Simulation summary

Crystal; Case; Functional; Remark; Result
Si(100)-2×1 surface with one NH2 and one H per dimer and all NH2 groups aligned on one side of the row; "reaction N-H* + Si2Cl6 → N-Si(SiCl3)Cl2* + HCl (first ligand exchange; SiCl3 = trichlorosilyl), slab area 1.18 nm² per cell"; transition-state theory on r²SCAN+rVV10; "this method missed its lab check on barriers; the products lie above the transition state"; "base-10 logarithm of the forward reaction rate (s⁻¹ per vacant site) for the gaseous reactant at 1 Torr and 100 °C 3.5; base-10 logarithm of the forward reaction rate (s⁻¹ per vacant site) for the gaseous reactant at 1 Torr and 200 °C 2.3; base-10 logarithm of the forward reaction rate (s⁻¹ per vacant site) for the gaseous reactant at 1 Torr and 300 °C 1.5; base-10 logarithm of the forward reaction rate (s⁻¹ per vacant site) for the gaseous reactant at 1 Torr and 400 °C 1.0; common logarithm of the rate coefficient in s⁻¹ for reaction from the adsorbed state at T = 100 °C 10.6; common logarithm of the rate coefficient in s⁻¹ for reaction from the adsorbed state at T = 200 °C 11.0"
amorphous SiO2 with 4.1 F per nm²; "etch step (*O)SiF3 + CHF3(g) → *OCHF2 + SiF4(g) (CHF3 breaking the last Si-O back bond; once the site has reacted with 1 HF), at the Si that starts bonded to F at 1.56, F at 1.57, F at 1.57 and O at 1.61 Å, whose 1.61 Å bond breaks, 1.45 nm² cell"; transition-state theory on HSE06-D3(BJ)//r²SCAN+rVV10 with a CCSD(T) cluster correction; "r2SCAN+rVV10 missed its lab check on barriers; one patch of a glass that a learned potential made; one site of one small amorphous model; the surface is metastable, as it has a lower form"; "base-10 logarithm of the reaction rate in s⁻¹ per unoccupied site, starting from the gaseous reactant at 1 Torr and 25 °C -43.1; base-10 logarithm of the reaction rate in s⁻¹ per unoccupied site, starting from the gaseous reactant at 1 Torr and 250 °C -24.3; base-10 logarithm of the reaction rate in s⁻¹ per unoccupied site, starting from the gaseous reactant at 1 Torr and 600 °C -14.1; common logarithm of the rate coefficient in s⁻¹ for crossing the barrier from the adsorbed state at 25 °C -33.7"